ordered W0.5Mo0.5S2, neutral S-on-W antisite defect in a sheet, 24-atom supercell / rSCAN / IP 5.73 eV
ZnCuPd3 in #63, neutral Zn-site vacancy, 30-atom supercell, referenced to the pure elements / optPBE-vdW (remark: doubtful: it includes the strain energy of another functional's geometry) / energy of formation 2.06 eV